PBEsol (partly with r²SCAN force constants) + T-matrix and Boltzmann transport predicts that a substitutional Co impurity at the In site (CoIn) in c-indium sesquioxide (In position of site symmetry S$_{6}$, charge state 0) (remark: the same calculation in r2SCAN missed its lab check) has a threshold defect concentration (10% decrease in lattice thermal conductivity κ$_{lat}$, 300 K) of 2e+20 per cm³.
r²SCAN+rVV10 predicts that the reaction [C2H3O2]* + Ru(dmbd)(CO)3 → [C2H3O2]Ru(dmbd)(CO)2* + CO (Ru(dmbd)(CO)3 = tricarbonyl(2,3-dimethylbutadiene)ruthenium) at a full inhibitor layer of acetic acid (bound by AcOH + OH* → C2H3O2* + H2O; 3.4 per nm²), less one molecule per cell, on amorphous SiO$_{2}$ surface bearing 4.1 OH groups per nm² (1.45 nm² supercell) (remark: not checked against measurements; an unconfirmed saddle; one patch of a glass that a learned potential made; the slab has a lower form) has a transition-state energy relative to the separated reactants of 0.99 eV and a reaction barrier from the adsorbed state of 1.72 eV.
r²SCAN gives silver at the nitrogen position in cubic HfN (Fm-3m, no. 225) a Bader charge on Ag of -1.54 e, a local magnetic moment on Ag of 0.0 μ_B, a V$_{rel}$ of 16.8 Å³ and a shortest silver-hafnium distance of 2.49 angstrom.
HISS gives Pd on Al's site in alpha-Al2O3 (R-3c) (net spin 1 μB at charge 0 and 2 μB at charge -1) (remark: such values missed their lab check) an emission FWHM at 0 K for electron capture in charge state 0 of 0.82 eV and an emission FWHM at 0 K for hole capture in charge state -1 of 0.71 eV.
r²SCAN+rVV10 predicts that HfO$_{2}$:Ni (6.25 cat%) in the monoclinic P21/c phase with compensating V_O on 3.12% of sites (0 GPa, Hf$_{30}$Ni$_{2}$O$_{62}$ quasirandom supercell, single configuration) has an average Bader charge of Ni of 1.30 e, an average Bader charge of Hf of 2.72 e and an average Bader charge of O of -1.36 e.
RPBE on rescaled r²SCAN geometries predicts that cleavage through a sheet of Cd on Al sites in the (111) plane of Al (Fm-3m) (3.63 Cd per nm² or 1 per 4 primitive cells of the plane, neutral cell, cut between atomic planes 2.30 Å apart) (remark: not checked against measurements) has an ideal work of separation to form two relaxed surfaces of 1.115 J/m2.
r²SCAN ΔSCF on r²SCAN+rVV10 geometries gives a surface O atom (bonded to 2 H and Hf; accepting an H bond from O, donating an H bond to Se; 0.2 Å above the adsorbate-free surface's top heavy atom) beside reacted H2Se (split into HSe (on Hf) and H (on O)) on hydroxylated monoclinic HfO2(-111), with 2.3 terminal OH and 2.3 bridging OH per nm² (coverage 0.76 per nm²) (remark: its lab check passed, but had no case like this; other products may be lower) an O 1s core-level binding energy (CLBE, from the surface's pre-adsorption vacuum level, aligned to one measured peak) of 538.64 eV, an O 1s core-level shift with respect to the substrate line of 3.43 eV, an O 1s CLS in the initial-state approximation, relative to the substrate peak of 1.96 eV and a final-state (screening) contribution to the O 1s binding energy shift from the substrate line of 1.47 eV.
ωB97M-V//ωB97X-D3(BJ) predicts that the gas-phase ion-pair formation e⁻ + SiH(NHMe) → Si(NHMe)⁺ + H⁻ + e⁻ (remark: not checked against measurements) has a thermochemical onset at 0 K of 8.94 eV.
scalar-relativistic r²SCAN predicts that a single gas-phase pair of neutral Zn and Tl atoms (spin-polarized (unrestricted), lowest state found) has a total spin squared ⟨S²⟩ at an interatomic distance of 1.4 Å of 3.76, a total spin squared ⟨S²⟩ at an interatomic distance of 1.5 Å of 0.76, a total spin squared ⟨S²⟩ at an interatomic distance of 1.6 Å of 0.76, a total spin squared ⟨S²⟩ at an interatomic distance of 1.8 Å of 0.76, a total spin squared ⟨S²⟩ at an interatomic distance of 2 Å of 0.76 and a total spin squared ⟨S²⟩ at an interatomic distance of 2.2 Å of 0.76.
r²SCAN+rVV10 predicts that MoCl5 adsorbed on a full inhibitor layer of (dimethylamino)trimethylsilane (bound by SiMe3(NMe2) + H* → SiC3H9* + C2H7N; 2.7 per nm²) on amorphous WO$_{3}$ slab with a surface OH density of 4.1 per nm², modeling the native oxide on tungsten (1.46 nm² supercell) (remark: one patch of a glass that a learned potential made) has a smallest separation between an Cl atom of the molecule and an H atom of an inhibitor of 2.70 angstrom, a z-position of the precursor Mo relative to the top heavy atom of the undisturbed layer of 1.4 angstrom and a sum of the Bader net atomic charges over the adsorbed molecule of -0.02 e.
ωB97M-V//ωB97X-D3(BJ) predicts that the gas-phase dissociation SOBr2⁺ → SBr2⁺ + O (remark: not checked against measurements) has an energy of dissociation at 0 K of 3.06 eV.
r²SCAN predicts that the H–Y complex (H$_{i}$–Y$_{Hf}$) in hafnium zirconate (HfZrO$_{4}$) (Pc) (polar orthorhombic phase, Hf and Zr in alternate (001) planes, charge 0, C1 symmetry, atom: the defect's H, with 1 O, 1 Zr and 1 Hf as neighbours) has an on-site IFC along the stiffest principal axis (rest of the lattice fixed) of 45.0 eV/Å², an on-site force constant along the intermediate principal axis (all other atoms fixed) of 3.20 eV/Å², a minimum principal value of the onsite force-constant tensor Φ$_{ii}$ (all other atoms clamped) of 1.90 eV/Å² and a ΔZPE (H − D, harmonic approximation) of 91 meV.
binary-encounter-Bethe (BEB) theory on Hartree-Fock orbitals with an ωB97M-V threshold predicts that gaseous CoCl2(NH2) (name: amidodichlorocobalt) (remark: not checked against measurements; Hartree-Fock's electronic state may differ from DFT's) has a rate coefficient for ionization by electron impact (Maxwell–Boltzmann distribution, k_BT_e = 2 eV) of 1.6e-16 m³/s, a rate coefficient for ionization by electron impact (Maxwell–Boltzmann distribution, k_BT_e = 3 eV) of 1.6e-15 m³/s, a rate coefficient for ionization by electron impact (Maxwell–Boltzmann distribution, k_BT_e = 5 eV) of 1.3e-14 m³/s and a rate coefficient for ionization by electron impact (Maxwell–Boltzmann distribution, k_BT_e = 10 eV) of 7.2e-14 m³/s.
ωB97M-V/SMD//B3LYP-D4 with 12 explicit outer waters predicts that the formation of dissolved [Ca(C$_{3}$H$_{2}$O$_{4}$)(H$_{2}$O)$_{7}$] from [Ca(H$_{2}$O)$_{8}$]²⁺ and C$_{3}$H$_{2}$O$_{4}$²⁻ in water with release of H$_{2}$O (ligand, in any protonation state: malonate) (remark: this method missed its lab check; the method's mean absolute error on like measurements is 1.8 log units) has a log10 K$_{assoc}$ at T = 25 °C of 3.4 and a standard Gibbs free energy of reaction at 25 °C of -19.5 kJ/mol.
HSE06 ΔSCF on r²SCAN+rVV10 geometries gives a C atom (bonded to O and W, and to Si of the surface) of intact adsorbed W(CO)6 on Si(100)-p(2×2) (clean, buckled dimers) (coverage 0.85 × 10¹⁴ cm⁻²) (remark: its lab check passed, but had no case like this; at best metastable, as a reacted form is lower; less sure, as electrons probably drifted into a level that the hole pulls down) a C 1s core-level binding energy (CLBE, from the surface's pre-adsorption vacuum level, aligned to one measured peak) of 290.74 eV.
LAK on r²SCAN geometries predicts that a Zn atom (bonded to 5 O at 1.98 to 2.22 Å) in amorphous InGaZnO$_{4}$ with a low mass density of 4.75 g cm⁻³ (defect-free, melt-quenched sample 6) (remark: such values missed their lab check; a learned potential made the glass) has a ⁶⁷Zn quadrupolar coupling constant C_Q of 17.7 MHz.
DD-RSH-CAM gives a substitutional Pd impurity at the Mg site (PdMg) in magnesia (MgO) a zero-phonon line for electron capture in charge state +1 of 5.48 eV, a Franck-Condon shift d$_{FC}$ for capture of an electron by a center of charge +1 of 1.77 eV, a mean energy of the phonons coupled to electron capture by a center of charge +1 of 80 meV, a lower bound on the Huang–Rhys factor S for electron capture in charge state +1 of 22.3, a classical energy barrier to non-radiative electron capture by the defect in charge state +1 of 1.94 eV and an E$_{em}$ (radiative e⁻ capture, initial charge +1) of 3.71 eV.
rev-vdW-DF2 gives an ordered monolayer of the alkyne C14H26 (R-C≡CH → RCC* + ½ H2, R = dodecyl) on clean Ru(0001) single-crystal surface (surface density 5.29 molecules per nm², 1 in each cell) (remark: this kind of calculation missed its lab check; such tilts were far too large) an inclination of the molecular tails to the surface normal of 4 °.
transition-state theory on optB88-vdW//r²SCAN+rVV10 predicts that (cyclopentadienyl)tris(dimethylamido)hafnium adsorbed on a full inhibitor layer of trichloro(propyl)silane (bound by Si(nPr)Cl3 → SiC3H7Cl2* + Cl*; 2.0 per nm²), less one molecule per cell, on bare Cu(111) (1.48 nm² cell, gas at 10 Pa) (remark: not checked against measurements; the inhibitors move aside, over an unknown barrier; with estimated vibrations) has a log₁₀ of the equilibrium fractional surface coverage of the undissociated molecule at 250 °C, reactions excluded of -0.3.
r²SCAN (VASP) gives substitutional Ir on the Au site at the (111) intrinsic stacking fault in gold (Au) (Fm-3m) a net atomic charge of Ir from Bader analysis, site nearest the fault plane of 0.0 e, a closest iridium–gold contact at the position nearest the plane of the fault of 2.877 angstrom, a distance of the Ir atom from its nominal position when occupying the site nearest the fault plane of 0.01 angstrom, a net atomic charge of Ir from Bader analysis, far from the fault of 0.0 e, a distance from Ir to its nearest Au neighbor in the bulk-like region far from the fault of 2.872 angstrom and an off-center displacement of Ir far from the fault of 0.00 angstrom.
r²SCAN+rVV10 gives wurtzite ZnO, 180° domain wall, (10-10) wall plane (IDB* wall with zigzag geometry) (remark: not checked against measurements) a domain-wall energy of 184.8 mJ/m², a domain-wall motion barrier per unit wall area of 237.4 mJ/m², a critical field for barrierless motion of the entire domain wall at 0 K of 18 MV/cm and a polarisation difference between the two domains separated by the wall of 170.3 μC/cm2.
r²SCAN-D4//PBE0-D3(BJ) predicts that the gas-phase reaction AlH2Me → AlH2 + Me (remark: not checked against measurements) has a bond dissociation energy at 298 K (as an enthalpy) of 318.8 kJ/mol.
PBEsol + Landauer transport predicts that the RhSi grain boundary (MnP structure type, asymmetric, 61°, planes (-7 -1 2)/(-5 3 2)) (remark: the same calculation in r2SCAN missed its lab check on pure metals' clean boundaries; a lower structure may exist; sensitive to the cell, as the crystal has few channels) has a RA product of 9.51 fΩ m², a mean reflection coefficient for electrons arriving from the (-7 -1 2) grain of 60.4 %, a mean reflection coefficient for electrons arriving from the (-5 3 2) grain of 74.0 % and an areal Landauer conductance of 0.07062 ×10¹⁵ S/m².
scalar-relativistic r²SCAN predicts that an isolated pair of neutral Y and Te atoms (lowest electronic state found) has a HOMO level at 2.4 Å separation of -4.17 eV.
HSE06 + Boltzmann transport with a constant mean free path predicts that CaCdGe (P-62m) (r2SCAN structure) (remark: the same calculation in r2SCAN missed its lab check; its Fermi surface is small, so slight doping could change this greatly; this method found a gap on its coarse mesh, which may be false; a component's sign depends on the scattering that is assumed) has an ordinary low-field Hall coefficient R$_{H}$ for B ∥ a at 295 K (negative for electrons) of 70.6 ×10⁻¹⁰ m³/C, an ordinary Hall resistivity per unit field ρ$_{H}$/B at 295 K for weak B along c (negative for electron-like conduction) of -338 ×10⁻¹⁰ m³/C and a directional mean of the ordinary Hall coefficient for ω$_{cτ}$ ≪ 1 at 295 K (R$_{H}$ < 0 for electrons) of -65.5 ×10⁻¹⁰ m³/C.
r²SCAN ΔSCF predicts that an O atom (of a hydroxyl; neighbours Zn at 2.09 Å (which has 5 O), In at 2.18 Å (6 O), In at 2.34 Å (6 O); H at 0.994 Å; 0.99 Å from the defect) at interstitial H (charge +1; as a hydroxyl; nearest metals Zn at 2.3 Å, In at 2.6 Å, In at 2.6 Å, Zn at 2.6 Å and In at 3.0 Å) in amorphous In-Ga-Zn-O (In:Ga:Zn = 4:2:3) (remark: a learned potential made the glass; the structure isn't a minimum in HSE06; includes a lasting rearrangement of the glass; without the cell's charged background, about 0.2 eV higher per unit of positive charge) has a core-electron binding energy shift ΔCEBE of O 1s from the O mean in the defect-free film of 0.95 eV.
rev-vdW-DF2 gives AP-stacked bilayer SnS$_{2}$ along the sliding path from AbC AcB to AbC BaC (P$_{⊥}$ = 4 GPa, sites bottom → top, anions uppercase) (remark: not checked against measurements; sensitive to the choice of valence shells) an energy barrier for interlayer sliding of 58.20 meV per unit cell, an areal sliding energy barrier of 4.973 meV/Å^2 and a maximum interlayer shear stress of 1168 MPa.
RPBE//rev-vdW-DF2 predicts that the reaction CH3CH* → CH2CH* + H* on Rh(111) (remark: not checked against measurements) has a reaction energy with each species adsorbed separately of 0.12 eV.
rev-vdW-DF2 on r²SCAN+rVV10 geometries predicts that single Sn atom on freestanding monolayer 1H-MoS$_{2}$ with a V_Mo defect (remark: not checked against measurements; leaving the opening costs more) has a through-plane migration barrier across the sheet from the deepest site of 1.60 eV.
harmonic transition-state theory on optB88-vdW//rev-vdW-DF2 gives the TaN(10-11) surface reaction CH$_{2}$CHC* → CHCHC* + H* (ε phase, N-terminated slab) (remark: the same calculation in rev-vdW-DF2 missed its lab check on barriers) a lg(k$_{fwd}$/s⁻¹) at 200 °C of 1.8, a lg(k$_{fwd}$/s⁻¹) at 300 °C of 3.8, a lg(k$_{fwd}$/s⁻¹) at 400 °C of 5.3 and a log10 k$_{b}$ (s⁻¹ per site, unit coverages) at 300 °C of 1.8.
CCSD(T)//PBE0-D3(BJ) predicts that the gas-phase reaction AlBr → Al + Br (remark: not checked against measurements) has a molar enthalpy of reaction at 298 K of 432.3 kJ/mol.
r²SCAN+rVV10//rev-vdW-DF2 gives CH$_{3}$CNCH$_{3}$ adsorbed on Si-terminated IrSi(011) (axes b < a < c) (remark: the same calculation in rev-vdW-DF2 missed its lab check) a ΔE$_{f}$ (vs. CH$_{4}$(g), NH$_{3}$(g), H$_{2}$(g)) of 1.94 eV.